Computed values

Within HSE06, Pd₃Si [Pm-3m, #221] is found to have a K0 of 194 GPa.

ScInAlN₃ [P3m1, #156] was studied in LAK, where its directionally averaged hole effective mass (harmonic mean) equals 0.627 m_e.

Within r2SCAN+rVV10, LuLi₄ [I4/m, #87] is found to have an atomic volume of 21.7 Å3/atom.

Ag₂TeI₆ [R-3, #148] was studied in HSE06+D3, where its K0 equals 11 GPa.

InNbH₅ [Imma, #74] was studied in PBEsol, where its enthalpy of formation equals 0.27 eV atom⁻¹.

Within r2SCAN+D3(BJ), As4Te3S3 [Cm] (-1.2% biaxial strain in the (001) plane) is found to have a me* of 0.26 m_e.

TaRuNiPt [Pmmm] was studied in SevenNet-0 (machine-learned potential), where its atomic volume equals 14.5 Å3/atom.

Within PBEsol, CaPb₂O₅ [P-1, #2] (remark: doubtful) is found to have a directionally averaged hole effective mass (harmonic mean) of 1.935 m_e.

CsRbMgCrH6 [P3m1] (spins alternating (0001) planes) was studied in TASK, where its calculated VBM–CBM gap equals 0.90 eV.

CdIn2GeSb4 [I-42m] was studied in r2SCAN, where its enthalpy of formation equals -0.13 eV atom⁻¹.

Within r2SCAN, Sr₂CoZnO₂Te₂ [P3m1, #156] is found to have an atomic volume of 23.2 Å3/atom.

Cd₄Zn₂S₃Te₃ [Cm, #8] (ε_biax = -0.5% in the (001) plane) was studied in r2SCAN, where its energy relative to the unstrained structure equals 0.543 meV/atom and its mean in-plane normal stress in the tension-positive convention equals -0.498 GPa.

Within HSE06, Ag6GeSO8 [I41/amd] (-0.5% biaxial strain in the (001) plane) is found to have a calculated minimum direct energy gap of 0.805 eV.

cesium monouranate [Cmmm, #65] was studied in r2SCAN, where its atomic volume equals 27.0 Å3/atom.

Pb5Ge6C [Pm] was studied in LDA, where its DOS within ~0.4 eV of EF equals 0.409 states/eV per atom.

NaRuS3 [R-3] was studied in r2SCAN, where its atomic volume equals 20.9 Å3/atom.

K2CaPbCl6 [Fm-3m] was studied in DSH, where its calculated VBM–CBM gap equals 6.70 eV.

molybdenum(IV) bromide [C2/m, #12] (under uniaxial strain of +1.6% in the [001] direction, other dimensions fixed) was studied in HSE06, where its magnetic moment equals 0.20 μ_B/atom.

Mg₂Zn₃Se₂O₃ [P1, #1] (keeping the Mg₂Zn₃S₂O₃ lattice) was studied in CAM-B3LYP, where its calculated VBM–CBM gap equals 5.17 eV.

Within HSE06, CrAl₄ [I4/m, #87] (spin-paired calculation) (remark: doubtful: it includes the strain energy of another functional's geometry) is found to have a ΔE vs. ferromagnetic start of 195.9 meV per Cr atom.

Within PBEsol, Mg₂CuGaSe₄ [Aem2, #39] is found to have an enthalpy of formation of -0.80 eV atom⁻¹.

KTlZn₂P₂ [P-3m1, #164] was studied in PBEsol, where its directionally averaged hole effective mass (harmonic mean) equals 0.190 m_e.

Within AM05, Ca4Zn2Al [R-3m] is found to have a DOS within ~0.2 eV of EF of 0.737 states/eV per atom.

MoRu5 [Cmmm] was studied in SevenNet-0 (machine-learned potential), where its enthalpy of formation equals -0.07 eV atom⁻¹.

Within SevenNet-0 (machine-learned potential), La2Y2Ge2O [I4/mmm] is found to have a single-crystal elastic constant C44 of 10.62 GPa, a Poisson's ratio νH in the Hill approximation of 0.382, a polycrystalline longitudinal sound velocity of 4.114 km s⁻¹, a transverse elastic wave velocity in the polycrystal of 1.797 km s⁻¹ and an elastic-constant Debye temperature TD of 207.3 K.

Within LDA, SnPt₂SSe₅ [P3m1, #156] (remark: doubtful: it includes the strain energy of another functional's geometry) is found to have an enthalpy of formation of -0.38 eV atom⁻¹.

Within PET-OMat-S (machine-learned potential), Ru₄LiGaGe₂ [P4/mmm, #123] is found to have a single-crystal elastic constant C44 of 92.36 GPa, a Poisson's ratio νH in the Hill approximation of 0.301, a polycrystalline longitudinal sound velocity of 5.586 km s⁻¹, a transverse elastic wave velocity in the polycrystal of 2.979 km s⁻¹ and an elastic-constant Debye temperature TD of 416.4 K.

NaTlRuF₆ [F-43m, #216] was studied in r2SCAN, where its magnetic moment equals 0.22 μ_B/atom.

LaCoSn₆ [P4/mmm, #123] (P = 0.5 GPa) was studied in HSE06, where its atomic volume equals 25.9 Å3/atom.

Pb3In4O9 [R32] was studied in SevenNet-l3i5 (machine-learned potential), where its lowest q = 0 optical phonon frequency ν_opt (minus sign if imaginary) equals -81.38 cm⁻¹.

GdPtAl4Ge2 [R-3m] was studied in r2SCAN, where its DOS within ~0.2 eV of EF equals 0.181 states/eV per atom, its spin polarization near the Fermi level equals 14.80 % and its largest local spin magnetic moment μ_spin equals 7.096 Bohr magnetons.

CuHg₂GaSe₄ [Aem2, #39] was studied in r2SCAN, where its energy difference ΔE with respect to the I-4 ordered configuration equals 6.300 meV/atom.